First-principles data

| crystal | space group | system | functional | remark | substitutional energy [eV] |
|---|---|---|---|---|---|
| MnAl5 | P21/m | Pb substituting for Al (site 4 of 4), 1 in 30 | LDA | doubtful: it includes the strain energy of another functional's geometry | 1.1 |
| monoclinic As2SSe2 | C2/m | I-for-Se substitution (I_Se) (3-fold site), on 1 of 12 sublattice sites | HSE06+D3(BJ) | doubtful: it includes the strain energy of another functional's geometry | 0.3 |